Calculated properties

[HISS] hydrogen–oxygen-vacancy complex in the vicinity of the Si(001)–HfO2 interface, 0.3 Å into the amorphous HfO2 from interface 1, the upper (001) face of Si against HfO2 (remark: one site in one model; a metastable level in HSE06; the same calculation in HSE06 missed its lab check): defect level (0/-1) above EV of silicon = 0.90 eV
[HSE06 on r2SCAN geometries] amorphous In-Ga-Zn-O (In:Ga:Zn = 1:3:2), O atom (bonded to 2 Ga and 2 Zn; 2.67 Å from the defect) at an O vacancy holding one H (charge +1; as H on metal; the missing O was bonded to 3 Ga and 1 Zn; nearest metals Ga at 1.8 Å, Ga at 2.2 Å, Ga at 2.3 Å, Zn at 2.3 Å and Ga at 2.9 Å) (remark: such values missed their lab check; a learned potential made the glass): C_Q (e²qQ/h) of ¹⁷O = 2.86 MHz
[PBEsol] hydroxylated (001) surface of monoclinic HfO2 with 7.6 bridging OH groups per nm², band of the bend of OH bonded to two Hf (the 2nd highest in wavenumber of 5 such; one mode per cell) at the reacting site after the step O-H* + HfCl4 → O-HfCl3* + HCl, cell area 1.1 nm² (remark: not checked against measurements; the product may have lower forms): IR band intensity per simulation cell (electric field along the surface normal) = 0.7 km/mol
[HSE06-D3//r2SCAN+rVV10] XeF2 on the Ge(100)-(2×1):H surface, one H on every dimer atom, adsorbed without dissociation, 0.78/nm² (remark: not checked against measurements; at best metastable, as a reacted form is lower in r2SCAN+rVV10): binding energy to the surface (negative if bound) = -0.27 eV
[transition-state theory with Eckart tunneling on ωB97M-V//ωB97X-D3(BJ)] silyl-transfer reaction MoOCl3 + Si2H6 → MoO(SiH3)Cl2 + SiH3Cl in the gas phase (remark: not checked against measurements): log₁₀ of the rate coefficient in cm³ molecule⁻¹ s⁻¹ at 100 °C in the high-pressure limit = -27.6, log₁₀ of the rate coefficient in cm³ molecule⁻¹ s⁻¹ at 200 °C in the high-pressure limit = -25.0, log₁₀ of the rate coefficient in cm³ molecule⁻¹ s⁻¹ at 300 °C in the high-pressure limit = -23.3, log₁₀ of the rate coefficient in cm³ molecule⁻¹ s⁻¹ at 400 °C in the high-pressure limit = -22.1
[HSE06] LiSrGe2 (space group Pnma, orthorhombic), crystal structure from r2SCAN, cell edges b, a, c in order of increasing length: product of bulk resistivity and electron mean free path for current along a, with constant mean free path = 25.8 ×10⁻¹⁶ Ω m², b-axis ρ₀λ figure of merit in the constant-mean-free-path approximation = 21.5 ×10⁻¹⁶ Ω m², ρλ along the c axis at constant λ = 114 ×10⁻¹⁶ Ω m², ρλ (constant λ, from direction-averaged σ) = 31.9 ×10⁻¹⁶ Ω m²
[ωB97M-V//ωB97X-D3(BJ)] gas-phase ion-pair formation e⁻ + NiCl2(NCMe) → NiCl(NCMe)⁺ + Cl⁻ + e⁻, NCMe: acetonitrile (remark: not checked against measurements): thermochemical threshold Eth(0 K) = 7.09 eV
[detailed balance with unit sticking on r2SCAN+rVV10//rev-vdW-DF2] HCN on Ru(10-11) (remark: the same calculation in rev-vdW-DF2 missed its lab check on binding energies): log10 of the thermal desorption rate constant k_des in s⁻¹ at 200 °C = -11.1, log10 of the thermal desorption rate constant k_des in s⁻¹ at 300 °C = -6.2, log10 of the thermal desorption rate constant k_des in s⁻¹ at 400 °C = -2.8
[HSE06+rVV10 on r2SCAN+rVV10 geometries] one Re atom on free-standing monolayer 1H-MoS2 with a 21.8° tilt boundary of pentagons and heptagons, with Mo-Mo bonds (remark: the same calculation in r2SCAN+rVV10 missed its lab check): energy at the most stable site relative to an adatom on the pristine sheet = -4.93 eV
[transition-state theory on RPBE//r2SCAN+rVV10] Si(100)(2×1)-Cl, one Cl atop each dimer atom, etch step Cl2(g) → Cl (near the surface, with no covalent bond to it) + Cl (on a further Si), with none of the surface's bonds parted (the first reaction of Cl2 near the Si-Ge back bond of (*Ge)SiCl3; once the site has reacted with 2 Cl2; Ge in place of three of the site's Si neighbours), 1.18 nm² surface cell (remark: r2SCAN+rVV10 missed its lab check on barriers; a higher saddle may lie on the way; another bond may react more easily; includes the strain of a crowded layer): lg(r/s⁻¹) per free surface site at 25 °C, starting from the gas at a pressure of 1 Torr = -32.8, lg(r/s⁻¹) per free surface site at 250 °C, starting from the gas at a pressure of 1 Torr = -17.6, lg(r/s⁻¹) per free surface site at 600 °C, starting from the gas at a pressure of 1 Torr = -9.4
[DD-PBE0] one added water molecule (whole or as two hydroxyls) in amorphous In-Ga oxide (In:Ga = 1:2), at a site beside a void where it rests at charge 0 as two hydroxyls, with O bonded to Ga at 1.97 Å, In at 2.20 Å, In at 2.64 Å, and O bonded to Ga at 1.90 Å, Ga at 1.97 Å, Fermi level at the conduction band minimum, against water vapour (remark: a learned potential made the glass; not checked against measurements, and a related check on crystals missed; without dispersion; one site in one model): formation energy in charge state 0 = -0.85 eV
[r2SCAN + a Boltzmann size-effect model] LuSi (space group Cmcm, orthorhombic), (101) single crystal, transport along [10-1], fully diffuse surface scattering (p = 0) (remark: not checked against measurements; its bulk resistivity comes from a calculation that missed its lab check): ρ_film (5 nm, 295 K) = 67.1 μΩ cm, ρ_film (10 nm, 295 K) = 50.6 μΩ cm, ρ_film (20 nm, 295 K) = 41.6 μΩ cm
[r2SCAN+rVV10] fluorinated bixbyite In2O3(111) with 3.4 F/nm², reaction InH2* + F* + H2(g) → InH3* + HF(g) at a top In atom (originally bonded to 3 O and 3 F), 1.78 nm² surface cell (remark: not checked against measurements; a state may be metastable): ligand uptake energy (negative = exothermic) = 1.65 eV
[r2SCAN+rVV10//rev-vdW-DF2] CH3OH* → CH3O* + H* on Mo(110) already carrying 10.7 × 10¹⁴ F adatoms/cm², surface cell area 1.12 nm² (remark: the same calculation in rev-vdW-DF2 missed its lab check on clean surfaces' barriers; the layer rearranges into a lower form than its reference; the layer has a lower arrangement that the search missed; the barrier may be too high, as the path starts above the reactants' lowest state; counts from the reactant's rearranged layer; the top may be too high, as its layer is in a higher form than the reactant's): forward barrier Ea,fwd, referenced to the adsorbed reactant = 0.68 eV
[r2SCAN ΔSCF on r2SCAN+rVV10 geometries] Rh(111) (clean surface), Al atom (bonded to H and 2 C, and to 3 Rh of the surface) of intact adsorbed AlHMe2, surface coverage 1.01 nm⁻² (remark: its lab check passed, but had no case like this; its calibration, in a metal, may not carry over; at best metastable, as a reacted form is lower): Al 2p3/2 core-electron binding energy (CEBE) from EF on a scale anchored to one measured line = 72.80 eV
[HSE06] Al_S in free-standing monolayer 1T-SnS2 (remark: the same atoms are lower as another defect; not checked against measurements): formation energy when neutral (from fcc Al and α-S) = 3.19 eV
[HSE06 ΔSCF on r2SCAN+rVV10 geometries] clean (100) surface of MgO, surface O atom (bonded to 5 Mg, and to Si of the adsorbate; 0.2 Å above the adsorbate-free surface's top heavy atom) beside intact adsorbed SiF4, surface coverage 0.71 nm⁻² (remark: its lab check passed, but had no case like this): O 1s BE (vs. E_vac of the adsorbate-free surface, one-point calibration to experiment) = 536.20 eV, binding energy offset of the oxygen 1s photoemission peak from the substrate's own peak = 2.51 eV
[HSE06] rhombohedral LaAlO3, substitutional F impurity at the O site next to a H interstitial defect, lowest formation energy configuration for each q (remark: rough, as the host's stress is far from linear; the pair may not be bound; not checked against measurements): ΔE_form at ε_vol = -1.5% (hydrostatic), q = +2, EF at VBM = 100 meV, ΔE_form at ε_vol = +1.5% (hydrostatic), q = +2, EF at VBM = -102 meV, formation enthalpy change of the defect in charge state +2 with +2% equibiaxial strain in the (001) plane, Fermi energy at the valence-band edge = -74 meV, strain-induced shift in formation energy for the lowest-energy defect orientation, uniaxial stress along [100], +1% strain, q = +2, EF = E_VBM = 14 meV
[r2SCAN+rVV10] one Mg atom on free-standing monolayer 1H-WSe2 with two Se vacancies, one in each face and as close as they can be (remark: this method missed its lab check): binding energy at the global-minimum site with respect to the free atom, positive if bound = 1.07 eV, energy of the transition state for crossing the sheet, with the free atom as zero = 1.56 eV, energy change on moving one Mg atom from the bulk to its most stable site = 0.75 eV, E_f of the penetration transition state (μ_Mg = bulk Mg) = 3.38 eV, energy at the most stable site relative to an adatom on the pristine sheet = -0.80 eV, energy at the top of the pass-through path measured from the adatom state on the pristine monolayer = 1.83 eV
[transition-state theory on rev-vdW-DF2//r2SCAN+rVV10] adsorbate-free GaAs(110), reaction MoO2Cl2 → MoO2Cl* + Cl* (dissociative adsorption), 1.35 nm² surface cell (remark: r2SCAN+rVV10 missed its lab check on barriers): log10 of the rate constant in s⁻¹ from the adsorbed state at 100 °C = 8.6, log10 of the rate constant in s⁻¹ from the adsorbed state at 200 °C = 9.3, log10 of the rate constant in s⁻¹ from the adsorbed state at 300 °C = 9.9, log10 of the rate constant in s⁻¹ from the adsorbed state at 400 °C = 10.2
[ωB97M-V//ωB97X-D3(BJ)] gaseous CuF(OH), name: fluoro(hydroxo)copper (remark: not checked against measurements): VIE = 11.36 eV
[r2SCAN+rVV10 on rescaled rev-vdW-DF2 geometries] ZrSi2(021) slab with one Cu atom substituted at the Zr site 4.3 Å below its Si-terminated surface, axes c < a < b, Cu relaxes off the site (remark: the same calculation in rev-vdW-DF2 missed its lab check on pure metals): ΔE_sub (Cu from Cu(s), Zr to Zr(s)) = 4.46 eV, segregation energy E_seg with respect to the same type of site at a depth of 4.6 Å (negative if this site is favoured) = 0.29 eV
[r2SCAN-D4//ωB97X-D3(BJ)] IrO2F + F channel of gas-phase IrO2F2 dissociation (remark: not checked against measurements): BDE(0 K) = 2.54 eV
[r2SCAN] NbN (space group Fm-3m), in tension along [110], other stresses relaxed (remark: in r2SCAN the structure is unstable, or nearly so, even before it's strained): dilatation at 1% applied strain in tension = 0.2 %, dilatation at 2.5% applied strain in tension = 0.7 %, dilatation at 5% applied strain in tension = 1.2 %, dilatation at 6.2% applied strain in tension = 1.4 %, dilatation at 6.6% applied strain in tension = 1.4 %, dilatation at 6.9% applied strain in tension = 1.5 %
[HSE06 on r2SCAN geometries] amorphous oxide of Ga and Zn in the atomic ratio 1:1, Ga atom (bonded to 4 O; 3.77 Å from the defect) at interstitial H (charge +1; as a hydroxyl; nearest metals Zn at 2.3 Å, Zn at 2.4 Å, Zn at 2.5 Å, Zn at 2.8 Å and Zn at 3.2 Å) (remark: such values missed their lab check; a learned potential made the glass): ⁷¹Ga quadrupolar coupling constant C_Q = 18.0 MHz
[r2SCAN] amorphous InGaZnO4 of low density (5.53 g/cm³), Ga atom (bonded to 4 O; 3.88 Å from the defect) at an O vacancy (charge +2; the missing O was bonded to 1 In and 2 Ga; nearest metals In at 2.1 Å, Ga at 2.6 Å, Ga at 2.6 Å, In at 3.3 Å and Zn at 3.4 Å) (remark: such values missed their lab check; a learned potential made the glass): ⁷¹Ga quadrupolar coupling constant C_Q = 14.6 MHz, quadrupolar asymmetry = 0.59
[HSE06 on r2SCAN geometries] an extra Cu atom in hydrogenated amorphous silicon carbide (SiC:H) with 42% H, charge 0, mean over cells (remark: not checked against measurements; the glass is a bond-switching model): barrier to diffuse 10 Å from its lowest-energy site = 1.60 eV
[r2SCAN+rVV10] bare TiN(100) slab, reaction [C4H7O]* + Ru(EtCp)(dmpd) → dmpd* + [C4H7O]Ru(EtCp)* (Ru(EtCp)(dmpd) = (2,4-dimethylpentadienyl)(ethylcyclopentadienyl)ruthenium) at a full inhibitor layer of butanal (bound by butanal → C4H7O* + ½ H2; 5.6 per nm²), 1.78 nm² supercell (remark: not checked against measurements; from a constrained structure, not a true saddle): saddle-point energy relative to the isolated reactants = 5.62 eV, surface reaction barrier starting from the adsorbed state = 6.19 eV
[r2SCAN+rVV10//rev-vdW-DF2] elementary step CH2OH* → HCHO* + H* at the Ni/Si-terminated (111) surface of NiSi (remark: not checked against measurements): energy of reaction with all species adsorbed separately = -1.16 eV
[r2SCAN on r2SCAN+rVV10 geometries] theta-Al2O3 (100) slab model (space group C2/m, 6 cation layers, no substrate), hkl for a 11.8 × 2.9 × 5.6 Å cell, 2×1 in-plane cell, +1 NH3 per face per 33 Å² (remark: not checked against measurements): γ_surf (mean of both faces, relative to the crystal and free NH3 at 0 K) = 0.4 J m-2, total energy minus the energies of α-phase bulk (corundum, R-3c) and isolated NH3 at 0 K = 119.7 meV per cation, energy of the crystal that it was cut from relative to the bulk α (corundum, R-3c) phase = 54.6 meV per cation, average adsorption energy E_ads per NH3 molecule, referenced to the clean slab (negative if favourable) = -0.839 eV
[rev-vdW-DF2] CH3CH2C on Ir(211) (remark: this method missed its lab check): E_form using CH4 gas and H2 gas as references = 1.25 eV
[ωB97M-V without VV10//ωB97X-D3(BJ)] gaseous ReCl4, name: rhenium tetrachloride: μ = 0.00 D